Simulation summary

When CsReBr4 (space group Pbca) is calculated with r2SCAN+rVV10, the conduction-band density-of-states effective mass is 12 m₀, the effective density of states in the conduction band at room temperature is 1e+21 cm^-3, the ΔE to next CB (same spin) is 0.00 eV, the hole effective mass is 5.4 m₀, the hole DOS effective mass is 4.8 m₀ and the effective DOS Nv (T = 300 K) is 2.6e+20 cm^-3.

We ran r2SCAN on MnFe₃As₄ (space group No. 6) and found that its mean atoms-in-molecules (AIM) basin volume for Mn is 10.7 Å³, its mean atoms-in-molecules (AIM) basin volume for Fe is 11.0 Å³ and its mean atoms-in-molecules (AIM) basin volume for As is 18.5 Å³.